Computed values

Crystal, Symmetry, System, Method, Remark, Result
Na2PS3(1 1 0) surface, C2/m, thickness t = 16.7 Å, LAK, doubtful: it includes the strain energy of another functional's geometry, γ_surf 0.24 J m-2
WC-type NbN, P-6m2, "(11-20) surface, 5.9 Å film", DFT-PBE, -, mean distance to the closest neighbouring atom 2.115 angstrom; separation of the film's two opposite outermost atomic planes 4.225 angstrom; shortest interatomic contact 2.055 angstrom
zinc tantalate (ZnTa2O6), C2, "(0 0 1) surface, thickness t = 17.5 Å", DFT-PBE, doubtful: it includes the strain energy of another functional's geometry, γ_surf 1.04 J m-2
CuI, P3m1, "sheet, 4 layers", PBEsol+D3(BJ), -, me* 0.28 mₑ
NiCuZn2(1 1 0) surface, Pmmm, thickness t = 6.3 Å, vdW-DF-C09, -, vacuum work function 4.50 eV
MoReSe4, Cm, -, rev-vdW-DF2, -, DOS within ~0.2 eV of EF 0.407 states/eV per atom
GaAl2N3, P3m1, "V_{Al}^× (site 2 of 2), calculated in a cell of 24 atoms", DFT-PBEsol, -, mean radial shift ⟨Δr⟩ of the defect's first neighbours (negative if inward) 0.236 angstrom; largest host-atom relaxation distance 0.251 angstrom
MgZrN2(11-20) surface, R-3m, thickness t = 8.0 Å, DFT-PBEsol, -, valence band maximum below the vacuum level 3.50 eV
RuRh(0 0 1) surface, C2/m, thickness t = 18.5 Å, DFT-PBE, -, mean distance to the closest neighbouring atom 2.647 angstrom; separation of the film's two opposite outermost atomic planes 17.13 angstrom; shortest interatomic contact 2.587 angstrom
cubic gallium(III) phosphide, -, -, optB88-vdW, -, frequency of the highest optical mode at Γ in the computed cell 349.6 cm-1
rock salt scandium monosulphide(0 0 1) surface, -, thickness t = 12.9 Å, DFT-r2SCAN, -, vacuum work function 2.70 eV
TiTaGe2(0 1 0) surface, Amm2, thickness t = 7.5 Å, DFT-PBEsol, -, γ_surf 1.85 J m-2